DFT results

Formula & Case & Method & Remark & Common logarithm of the forward reaction rate coefficient (per second, from the adsorbed state) at 250 °C \\
\hline
non-crystalline HfO$_2$ with 6.7 surface OH groups per square nanometer & reaction O-H* + Hf(NMe2)4 → O-Hf(NMe2)3* + HNMe2 (Hf(NMe2)4 = tetrakis(dimethylamido)hafnium) at a full inhibitor layer of 2,2,6,6-tetramethyl-3,5-heptanedione (enol) (bound by Hthd + OH* → C11H19O2* + H2O; 1.7 per nm²), 1.19 nm² periodic slab, gas held at 10 Pa & transition-state theory on ωB97M-V//r2SCAN+rVV10 & not checked against measurements; a surface atom is drawn up, over an unknown barrier; an unconfirmed saddle; one patch of a glass that a learned potential made; with estimated vibrations & -7.2 \\